DFT results

Calculations on Co in an interstitial position (Co_{i}) in glassy Hf12.5Al25O62.5 (mean across sites) with HSE06 hybrid DFT (remark: this method failed its lab check; a learned potential made the glass) yield an effective correlation energy U (charge +2) of 2.53 eV and an effective correlation energy U (charge +1) of 0.97 eV.
With r²SCAN+rVV10, we obtain for glassy 80SiO2–20ZnO (mol%) (remark: a learned potential made the glass) a density of 2.613 g/cm³, a Young's modulus of 58.406 GPa, a mean coordination of the cations of 3.919, a mean bond length of 1.681 Å and a formation energy of -2.736 eV/atom.
With r²SCAN+rVV10, we obtain for amorphous Si25Te50S25 (remark: a learned potential made the glass) a density of 3.90 g/cm³.
Calculations on amorphous Si66La34 oxynitride with 15% N with r²SCAN+rVV10 (remark: a learned potential made the glass) yield a mean Born charge (La) of 3.99 e, a mean Born charge (N) of -2.35 e, a mean Born charge (O) of -2.00 e and a mean Born charge (Si) of 3.23 e.
Calculations on glassy Ge38.1Sb9.52Te52.38 with r²SCAN+rVV10 (remark: a learned potential made the glass) yield a harmonic heat capacity (500 K) of 0.233 J/(g K) and a harmonic heat capacity (600 K) of 0.233 J/(g K).
Calculations on glassy Hf0.91Zr0.09O1.797N0.135 with r²SCAN+rVV10 (remark: a learned potential made the glass) yield a Cahill-Pohl minimum thermal conductivity at 300 K of 0.93 W/(m K), a Cahill-Pohl minimum thermal conductivity at high temperature of 1.0 W/(m K), a longitudinal speed of sound of 4.85 km/s and a transverse speed of sound of 2.52 km/s.
With r²SCAN+rVV10, we obtain for amorphous C62H21Si17 at 2.788 g/cm³ (remark: a learned potential made the glass; the glass is under strong stress; this method failed its lab check; its conductivities tend to be low) a Allen-Feldman thermal conductivity (100 K) of 0.406 W/(m K), a Allen-Feldman thermal conductivity (150 K) of 0.672 W/(m K), a Allen-Feldman thermal conductivity (200 K) of 0.895 W/(m K), a Allen-Feldman thermal conductivity (250 K) of 1.07 W/(m K), a Allen-Feldman thermal conductivity (400 K) of 1.42 W/(m K) and a Allen-Feldman thermal conductivity (500 K) of 1.54 W/(m K).
Calculations on amorphous Zn79Ga13In8 oxide with r²SCAN+rVV10 (remark: a learned potential made the glass) yield a harmonic heat capacity (100 K) of 0.228 J/(g K), a harmonic heat capacity (150 K) of 0.322 J/(g K), a harmonic heat capacity (200 K) of 0.392 J/(g K), a harmonic heat capacity (250 K) of 0.443 J/(g K), a harmonic heat capacity (300 K) of 0.479 J/(g K) and a harmonic heat capacity (400 K) of 0.523 J/(g K).